First-principles data

Task: estimate the PBEsol result for TiPtSi (Pnma).
Answer: formation energy -1.1 eV per atom

Task: estimate the r2SCAN result for the Ta-Au-Ga compound Ta4AuGa (I422, no. 97).
Answer: density 15.62 g/cm³, mean distance to the nearest neighbour 2.691 Å, lattice constant a 6.384 Å, lattice constant c 5.166 Å and mean distance from Au to its 10 nearest neighbours 2.712 Å

Task: estimate the HISS result for a nanosheet of lead tin selenide PbSnSe2 (double layer, interlayer rotation 180°, Pb at the Se top site) (remark: doubtful).
Answer: work function 5.7 eV

Task: estimate the TPSS result for L10 VIr (P4/mmm).
Answer: formation energy -0.5 eV per atom

Task: estimate the HSE06 result for UAsSe (P4/nmm).
Answer: calculated band gap 0.0 eV
As measured, it has a band gap of 0 eV (PbFCl type, metallic, no gap).

Task: estimate the revPBE0 result for SnGeSi6 (I-4, no. 82) (superlattice with 1/1 periodicity).
Answer: calculated band gap 1.7 eV

Task: estimate the PBEsol result for Ta2Te2Se3S3 (C2) (2 + 2 superlattice).
Answer: density of states within about 0.4 eV of the Fermi level 0.319 states/eV per atom

Task: estimate the r2SCAN result for the Rh-In compound RhIn2 (P4/mmm, no. 123).
Answer: density of states within about 0.4 eV of the Fermi level 0.462 states/eV per atom

Q: What does r2SCAN give for CoIr2Si2 (P-3m1)?
A: The formation energy is -0.6 eV per atom.

Q: What does rSCAN give for rock-salt magnesium selenide (Fm-3m, no. 225)?
A: The volume is 20 Å³ per atom.

Task: estimate the r2SCAN result for the Zn-Ga-Mg compound Zn2GaMg (C2/m, no. 12).
Answer: density of states within about 0.4 eV of the Fermi level 0.300 states/eV per atom

Task: estimate the r2SCAN result for Sc2Rh4Ni2BC (P4/mmm, no. 123) (superlattice with 2/2 periodicity).
Answer: density 8.238 g/cm³, mean distance to the nearest neighbour 2.147 Å, lattice constant a 4.088 Å, lattice constant c 15.48 Å, mean distance from B to its 6 nearest neighbours 2.020 Å and mean distance from C to its 6 nearest neighbours 1.997 Å

Task: estimate the SevenNet-l3i5 (machine-learned potential) result for CoPdMnNi (R3m) (1 + 1 superlattice).
Answer: shear modulus (Hill average) 52.25 GPa, Young's modulus (Hill average) 140.9 GPa, highest zone-centre vibration of the computed cell 301.5 cm⁻¹, Poisson's ratio (Hill average) 0.348, longitudinal speed of sound in a polycrystal 4.942 km/s and transverse speed of sound in a polycrystal 2.387 km/s

Task: estimate the LDA result for a sheet of WSTe (two layers, turned 180°, S over Te).
Answer: binding energy of the two layers 0.100 J/m²

Q: What does HSE06 give for CuRuAl2 (P4/mmm) (4 + 4 superlattice) (remark: doubtful: it includes the strain energy of another functional's geometry)?
A: The formation energy is -0.6 eV per atom.

Task: estimate the PET-OMat-S (machine-learned potential) result for CoFe3PdNi (Pm).
Answer: volume 12 Å³ per atom

Q: What does AM05 give for MgGeP2 (magnesium germanium phosphide) (R3m, no. 160) (remark: doubtful: it includes the strain energy of another functional's geometry)?
A: The formation energy is -0.1 eV per atom.

Q: What does r2SCAN give for Ti4SnSb (P-6m2) (1 + 1 superlattice)?
A: The density is 6.584 g/cm³, the mean distance to the nearest neighbour is 2.754 Å, the lattice constant a is 4.747 Å, the lattice constant c is 5.583 Å, the mean distance from Sn to its 11 nearest neighbours is 2.931 Å and the mean distance from Sb to its 11 nearest neighbours is 2.934 Å.

Q: What does PET-OMat-S (machine-learned potential) give for FeNiZn4CdAg (Pmmm, no. 47) (superlattice with 1/1 periodicity)?
A: The formation energy is 0.0 eV per atom.

Task: estimate the PBEsol+DMFT result for the W-Ni-Rh compound WNiRh (Amm2, no. 38) (superlattice with 1/1 periodicity).
Answer: largest lasting moment of a d shell in the paramagnet 0.078 μB, largest instantaneous moment of a d shell 1.261 μB and mass enhancement of the quasiparticles 1.200

Q: What does PBEsol+DMFT give for Mn4Fe (I4/m)?
A: The largest lasting moment of a d shell in the paramagnet is 1.469 μB and the largest instantaneous moment of a d shell is 2.293 μB.

Q: What does optB88-vdW give for the calcium magnesium carbide Ca3MgC (Pm-3m, no. 221)?
A: The density of states within about 0.4 eV of the Fermi level is 0.998 states/eV per atom.

Q: What does r2SCAN give for Li2PbPH (Cmcm, no. 63)?
A: The formation energy is -0.3 eV per atom.

Q: What does rSCAN give for HfZrO4 (HZO) (P2_1, no. 4) (superlattice with 4/4 periodicity)?
A: The calculated band gap is 4.1 eV.